monoclinic TaYLi₄O₆ (C2), +1.6% axial strain in the [100] direction by PBE → hole effective mass mh* harmonically averaged over directions 1.699 m₀
tetragonal TaAlPb₂O₆ (P4/mmm), +0.5% equibiaxial strain in (001) by PBE → average volume per atom 12.6 Å³ per atom
trigonal ordered Cd₀.₅Zn₀.₅S (P3m1), +2% equibiaxial strain in (101̄0) by PBEsol → hole effective mass mh* harmonically averaged over directions 0.422 m₀, energy difference ΔE with respect to the unstrained lattice 5.489 meV atom⁻¹, ⟨σ∥⟩ (tension positive) 2.132 GPa
Ba3ZrTi2O9 (Pmm2), -2.4% uniaxial strain along [010] by B3LYP → calculated minimum vertical band gap 4.419 eV
monoclinic ordered Sn₀.₅Si₀.₅O₂ (P2₁) by rigid-ion Morse (force field) (remark: doubtful: it relaxed to a cell whose proportions differ from the given one's by over 8%) → average volume per atom 14.5 Å³ per atom
trigonal GeBi₄Te₇ (P3̄m1), under an applied pressure of 3 GPa by rev-vdW-DF2 → CBM effective mass 0.10 m₀ [measured: GeBi4Te7 (P-3m1): electron mass 0.27 m_e (conductivity mass, strongly degenerate n-type, reflectivity)]
cubic ZnNi₄Zr (F4̄3m) by PBEsol → electronic density of states near the Fermi level (within about 0.2 eV) 0.616 states/eV per atom
Al2NP (R3m), -0.5% uniaxial strain along [1-100] by PET-OMAD-S (machine-learned potential) → energy difference ΔE with respect to the unstrained lattice 0.124 meV atom⁻¹, uniaxial stress σ (positive in tension) -0.626 GPa
Hf2ZrS6 (P-3m1), -1.5% biaxial strain in the (0001) plane by PBE+D3(BJ) → strain perpendicular to the (0001) plane 0.537 %
BiMnSbTe₄, freestanding sheet, in-plane εxx = εyy = +1.2% by HSE06 → largest atomic spin magnetic moment 4.463 μ_B
orthorhombic MoWTa (Fmm2), +3% (001) biaxial strain, out-of-plane dimension fixed by MACE-MPA-0 (machine-learned potential) → energy difference ΔE with respect to the unstrained lattice 56.85 meV atom⁻¹, ⟨σ∥⟩ (tension positive) 16.28 GPa
tetragonal GaYSrO₄ (I4mm) by PBE → average volume per atom 12.9 Å³ per atom